GaN (gallium nitride), complex formed by a phosphorus substitutional on nitrogen and fluorine in an interstitial position, C1 geometry, q = +3 by HSE06 at r2SCAN's lattice (remark: the structure may be metastable in r2SCAN) -> minimum P-N bond distance at the defect site 1.708 Å, minimum F-Ga bond distance at the defect site 1.923 Å